## Ca2FePtO6 [P21/c]
r²SCAN+U results
remark: without scattering by electrons or spins
BTE-calculated LTC along the a axis at room temperature using r2SCAN+U: 5.03 W/mK
lattice thermal conductivity along the b axis at room temperature (BTE, r2SCAN+U): 5.08 W/mK
r²SCAN+U Boltzmann transport lattice thermal conductivity κ_lat along [001] at room temperature: 5.52 W/mK
largest eigenvalue of κ_lat (r2SCAN+U, phonon BTE, T = 300 K): 5.70 W/mK
κl,avg (300 K, isotopically pure, BTE, r²SCAN+U): 5.29 W/mK

## Sc₂TeO₆ [P321]
an optimally tuned hybrid (PBE-based) results
SR exact-exchange weight from optimal tuning: 26.2 %
spread of the Wannier function used for tuning: 1.36 Å²

## ZnGaPS [R3m]
optB86b-vdW results
formation energy per atom: -0.61 eV/atom

## Hf₃N₄ [Pnma]
r2SCAN meta-GGA results
magnetization M: 0.00 Bohr magnetons per atom

## MnZnCa₆O₈ [P4/mmm]
r²SCAN+U results
compression modulus: 126 GPa

## La2Ni4CuB4 [C2/m]
r2SCAN meta-GGA results
average volume per atom: 12.8 Å^3/atom

## Sc4Ni3Ga [R-3m], (01-12) surface, no spin
r2SCAN meta-GGA results
E_surf: 1.46 J/m^2

## MgRh2P [Pnma], (011) surface
r2SCAN meta-GGA results
E_surf: 1.30 J/m^2

## BaGa2B2O7 [Cmcm]
r2SCAN meta-GGA results
lattice thermal conductivity along the most conductive direction at room temperature (r2SCAN): 4.64 W/mK

## Hf₂B₃ [Cmcm]
Ziman's formula (on r²SCAN's electron-phonon coupling, with PBEsol's spin-orbit correction) results
temperature coefficient of the phonon-limited resistivity at room temperature: 0.455 % per K

## Ba4O3 [R-3m], (01-15) surface
r²SCAN+rVV10 results
work function φ: 2.62 eV

## GaInCuAgTe₄ [I4̄]
HSE06 hybrid DFT results
computed Eg: 1.11 eV

## Ga₂CuTi [P4/mmm]
r2SCAN meta-GGA results
average volume per atom: 14.2 Å^3/atom

## spinel Fe₂MnO₄
r²SCAN+U with independent particles and r²SCAN+U's gap, at long wavelengths results
long-wavelength birefringence in the independent-particle approximation: 0.000
long-wavelength refractive index (IPA): 2.42
experiment: refractive index 2.3 (jacobsite, at 589 nm)

## ScMg₂SbO₆ [R3]
r2SCAN meta-GGA results
κph,a (300 K, r2SCAN BTE): 12.10 W/mK
BTE-calculated b-direction phonon thermal conductivity κph at room temperature in r2SCAN: 12.10 W/mK
lattice thermal conductivity κL in the c direction at room temperature from the phonon BTE with the r2SCAN functional: 11.76 W/mK
κ-weighted median phonon MFP (r2SCAN, BTE, 300 K): 55.4 nm
isotropic average of the lattice thermal conductivity tensor at room temperature without isotopic disorder (phonon Boltzmann equation, r2SCAN meta-GGA): 12.09 W/mK
four-phonon scattering rate of heat-carrying phonons normalized to their total rate at room temperature (Boltzmann equation, r2SCAN functional): 2.8 %

## AlIn₂P₃ [Imm2]
r2SCAN meta-GGA results
computed Eg: 1.80 eV

## CaAgIn4 [Cmcm]
DFT (PBEsol) results
mass density: 6.97 g cm⁻³
energy above the convex hull of competing phases: 0 meV atom⁻¹
density of states at the Fermi energy: 0.31 per eV per atom

## Cu3AsSe2S2 [C2]
B3LYP results
formation energy per atom: -0.27 eV/atom

## K₃SbSe₄ [R3c]
HSEsol results
formation energy per atom: -0.96 eV/atom

## SrSi₂O₅ [Cmce]
HSE06 hybrid DFT results
computed smallest direct band-gap energy Eg,dir: 6.23 eV

## Co₂Pr₅B₆ [R3̄m]
Meep, on r²SCAN results
image contrast of the mask's dense lines: 94.1 %
mask's best-focus shift between two pitches: 9.6 nm

## Sc₂Sr [I4/mmm]
r2SCAN meta-GGA results
maximum local magnetic moment: 0.52 μB
saturation magnetisation μ_0M_s: 0.00 T
Fermi-level spin polarization magnitude: 0.00 %
FM stabilisation energy against the most favourable competing order: -29 meV per magnetic atom

## Co₄K₁₀O₉ [P1]
r²SCAN+U results
formation energy per atom: -1.36 eV/atom

## Rh₂O₃ [Pbcn]
r2SCAN meta-GGA results
magnetization M: 0.00 Bohr magnetons per atom